{"compound": "CaMgSi", "space_group": "Pnma", "system": "(010) surface, 11.0 Å film", "method": "r2SCAN", "ionization potential [eV]": 3.5}
{"compound": "RuPtCoAl3", "space_group": "P4mm", "system": "Ni substituting for Ru, 1 in 4", "method": "PBEsol", "lattice constant a [Å]": 2.979, "lattice constant c [Å]": 8.659, "mean distance from the doped site to its 14 nearest neighbours [Å]": 2.713, "change in volume per atom [%]": -0.785}